GFN1-xTB (tight binding) predicts that GeBi4Te7 in P-3m1 has a volume of 29 Å³/atom.
rev-vdW-DF2 predicts that 2H-SiC in P63mc (started as wurtzite) has an energy relative to the R3m structure of 5.43 meV/atom.
MACE-MPA-0 (machine-learned potential) gives SrMgCuAs2 in P3m1 (remark: without LO-TO splitting) a top optical phonon of 268 cm-1.
DFT (PBEsol) gives ordered Sc0.5Al0.5N in C2/m (shear strain of +4.5% between the [010] and [100] directions) a hole mass (harmonic mean over directions) of 0.415 m_e, an energy relative to the unstrained cell of 8.551 meV/atom and a shear stress of 6.192 GPa.
DFT (PBEsol) gives ordered Sn0.5Si0.5O2 in P2_1 a mean electron mass of 0.53 m_e.
PBE+D3 predicts that ordered In0.5AlGa0.5O3 in R3 (+2% equibiaxial strain in (0001)) has a computed smallest direct gap of 2.567 eV.
DFT (PBE) predicts that rhombohedral BaTiO3 in R3m has a static permittivity of 31. As measured, BaTiO3 (R3m) has a static permittivity of 500 (trigonal perovskite, 173 to 203 K, approximate, below 100 MHz).
MACE-MPA-0+D3(BJ) (machine-learned potential) predicts that Na2ZnSnO4 in C2221 (remark: without LO-TO splitting) has a top optical phonon of 646 cm-1.
DFT (LDA) gives CuGaO2 in Cmc2_1 (+1.5% equibiaxial strain in (001)) a computed band gap of 0.0 eV. As measured, unstrained CuGaO2 (delafossite) has an optical gap of 3.6 eV (direct absorption edge).
DFT (r2SCAN) gives SrHfBi2Sb4 in P4/mmm (+2% equibiaxial strain in (001)) (remark: doubtful: it includes the strain energy of another functional's geometry) an energy relative to the unstrained cell of -3.578 meV/atom.
hybrid DFT (HSE06) gives YIn2N3 in P-3m1 a computed smallest direct gap of 1.747 eV.
PET-OMat-S (machine-learned potential) gives LiRhAl2 in Fm-3m (-1% equibiaxial strain in (001)) an energy relative to the unstrained cell of 0.811 meV/atom and a mean in-plane stress, positive in tension of -0.884 GPa.
DFT (PBE) predicts that Co8CN in Fm-3m has a volume of 10 Å³/atom.
DFT (PBE) predicts that ordered Mg0.5Zn0.5Si0.5Ge0.5O3 in R3 (-1.5% equibiaxial strain in (0001)) (remark: doubtful) has a hole mass (harmonic mean over directions) of 2.966 m_e.
SCAN gives rock-salt GeS (under 15 GPa pressure) (remark: without LO-TO splitting) a top optical phonon of 53 cm-1.
PET-OMat-S+D3(BJ) (machine-learned potential) predicts that ordered WSe1.5Te0.5 in P3m1 (P3m1 configuration, 20% heteroatomic pairs) has a volume of 21 Å³/atom.